DFT results

rVV10 predicts that ThCaI4Br2 in C2 (remark: doubtful) has a m_h* (harmonic average over directions) of 1.226 mₑ.
r²SCAN gives YMoGe (yttrium molybdenum germanide) in P4/nmm a minimum optical phonon frequency ω_min at the Γ point (imaginary modes negative) of 100.5 1/cm.
r²SCAN gives ordered PbS0.25Te0.75 in C2/m (uniaxial [010] strain of +0.75%) a strain energy of 0.289 meV per atom and a uniaxial stress (tension positive) of 0.380 GPa.
r²SCAN predicts that ordered Sr0.5Ca0.5Ag in Fm-3m has a minimum optical phonon frequency ω_min at the Γ point (imaginary modes negative) of 52.64 1/cm, an electron-phonon coupling constant λ of 0.422 and an electron mean free path at 300 K of 7.769 nm.
r²SCAN gives intermetallic FePd2Cu in P4/mmm (uniaxial [001] strain of +1.5%) a volume per atom of 13.5 A^3/atom.
vdW-DF2 predicts that Mg5NbO6 in C2/m (remark: doubtful: a missing or small moment may come from starting with too little spin, or none) has a volume per atom of 10.4 A^3/atom.
r²SCAN predicts that Ba4Se3Te in I4/mmm (+1% uniaxial strain along [110], other dimensions held) (remark: without LO-TO splitting) has a highest phonon wavenumber at q = 0 (without LO–TO splitting) of 129 1/cm.
PET-OMat-S (machine-learned potential) predicts that intermetallic NbIrPb in F-43m has a volume per atom of 21.1 A^3/atom.